Calculations on vacant O site near the boundary between HfO2 and GaN(0001) (3.5 Å into the amorphous HfO2 from interface 2, the N face, (000-1), of GaN against HfO2, at a site bonded to 4 Hf) with r2SCAN meta-GGA (remark: one site in one model; one charge is only metastable; includes a wider rearrangement of the stack; a nearby site is lower; a lower state of another sort isn't counted; not converged with the cell's size; a lower structure may be missing; the same calculation in HSE06 missed its lab check) yield a +2/+1 trap level above the GaN valence band edge of 4.03 eV and a +2/0 trap level above the GaN valence band edge of 3.37 eV. Calculations on gallium vacancy near the heterointerface of pseudomorphic Al0.5Ga0.5N grown on GaN(0001) (6.2 Å into the GaN from interface 1, the Ga face, (0001), of GaN against Al0.5Ga0.5N, at a site bonded to 4 N) with HSE06 hybrid DFT (remark: one site in one model; a metastable level; the defect moves or rebonds away from this site; this method missed its lab check) yield a +3/+2 trap level above the GaN valence band edge of 0.93 eV, a (+3/+2) charge transition level below the CBM of GaN of 2.29 eV, a +3/+2 trap level above the Al0.5Ga0.5N valence band edge of 1.40 eV and a (+3/+2) charge transition level below the CBM of Al0.5Ga0.5N of 2.75 eV. With r2SCAN meta-GGA, we obtain for an interface-adjacent H interstitial in the Al2SiO5/GaN(0001) heterostructure (2.8 Å into the amorphous Al2SiO5 from interface 2, the N face, (000-1), of GaN against Al2SiO5, bonded to 1 O at charge +1, bonded to 1 Al at charge -1) (remark: one site in one model; one charge is only metastable; its depth differs with its charge; the same calculation in HSE06 missed its lab check) a +1/0 trap level above the GaN valence band edge of 4.77 eV and a +1/-1 trap level above the GaN valence band edge of 2.85 eV. Calculations on a Ga vacancy near the GaN(1-100)/SiO2 interface (0.6 Å into the GaN from interface 2, at a site bonded to 3 N + 1 O) with TASK (remark: one site in one model; a metastable level in HSE06; includes a wider rearrangement of the stack; the carrier is trapped on other atoms nearby; not converged with the cell's size; the same calculation in HSE06 missed its lab check) yield a +3/+2 trap level above the GaN valence band edge of 0.59 eV and a +2/+1 trap level above the GaN valence band edge of 0.16 eV. Calculations on an N vacancy with added 2 H near the interface of Al2O3 on GaN(0001) (4.1 Å into the GaN from interface 1, the Ga face, (0001), of GaN against Al2O3) with HISS (remark: one site in one model; the same calculation in HSE06 missed its lab check) yield a +3/+1 trap level above the GaN valence band edge of 1.28 eV and a +1/-1 trap level above the GaN valence band edge of 3.70 eV. Calculations on an N dangling bond (backed by two Si) with added F near the interface of Si3N4 on the polar faces of GaN (5.4 Å into the amorphous Si3N4 from interface 1, the Ga face, (0001), of GaN against Si3N4) with HISS (remark: one site in one model; the glass itself may hold the carrier; a lower structure may be missing; the passivant doesn't stay bonded at the defect; the defect moves or rebonds away from this site; a nearby site is lower; a lower state of another sort isn't counted; the same calculation in HSE06 missed its lab check) yield a 0/-1 trap level above the GaN valence band edge of 0.92 eV. With r2SCAN meta-GGA, we obtain for gallium vacancy near the heterointerface of pseudomorphic Al0.25Ga0.75N grown on GaN(0001) (3.6 Å into the GaN from interface 1, the Ga face, (0001), of GaN against Al0.25Ga0.75N, at a site bonded to 4 N) (remark: one site in one model; a metastable level in HSE06; the defect moves or rebonds away from this site; the same calculation in HSE06 missed its lab check) a +3/+2 trap level above the GaN valence band edge of 0.38 eV.